First-principles data

tetragonal Cd2Mg6Ba (space group P4/mmm, no. 123) was studied in DFT-r2SCAN, where its width of the hyperbolic region equals 0.00 eV and its ⟨ε2^inter⟩ (800–2500 nm) equals 46.

Within DFT-r2SCAN, tetragonal Al4ScY5 (space group P4/mmm, no. 123) is found to have a width of the hyperbolic region of 0.00 eV and a ⟨ε2^inter⟩ (800–2500 nm) of 25.

Within DFT-r2SCAN, monoclinic Zn5Pd2Sr5 (space group C2/m, no. 12) is found to have a width of the hyperbolic region of 0.00 eV and a ⟨ε2^inter⟩ (800–2500 nm) of 39.

trigonal Al12Au7Y2 (space group P-3, no. 147) was studied in DFT-r2SCAN, where its width of the hyperbolic region equals 0.00 eV and its ⟨ε2^inter⟩ (800–2500 nm) equals 39.

Within DFT-r2SCAN, monoclinic ZnPdMg3 (space group C2/m, no. 12) is found to have a width of the hyperbolic region of 0.00 eV and a ⟨ε2^inter⟩ (800–2500 nm) of 33.

Within DFT-r2SCAN, tetragonal Zn3Ag2 (space group I4/mmm, no. 139) is found to have a width of the hyperbolic region of 0.00 eV and a ⟨ε2^inter⟩ (800–2500 nm) of 18.

tetragonal Al3AgY4 (space group P4/mmm, no. 123) was studied in DFT-r2SCAN, where its width of the hyperbolic region equals 0.00 eV and its ⟨ε2^inter⟩ (800–2500 nm) equals 28.

orthorhombic Sn3Cd3Th2 (space group Pmmm, no. 47) was studied in DFT-r2SCAN, where its width of the hyperbolic region equals 0.00 eV and its ⟨ε2^inter⟩ (800–2500 nm) equals 43.

Within DFT-r2SCAN, SrMg8Pd4 (space group I4/mmm) is found to have a width of the hyperbolic region of 0.00 eV and a ⟨ε2^inter⟩ (800–2500 nm) of 38.

tetragonal AlRu2Si (space group P4/mmm, no. 123) was studied in DFT-r2SCAN, where its width of the hyperbolic region equals 0.00 eV and its ⟨ε2^inter⟩ (800–2500 nm) equals 3.6.

hexagonal Al6Ga2Ni (space group P-62m, no. 189) was studied in DFT-r2SCAN, where its width of the hyperbolic region equals 0.00 eV and its ⟨ε2^inter⟩ (800–2500 nm) equals 49.

Within DFT-r2SCAN, SrYPt2Zn2 (space group P-3m1) is found to have a width of the hyperbolic region of 0.00 eV and a ⟨ε2^inter⟩ (800–2500 nm) of 20.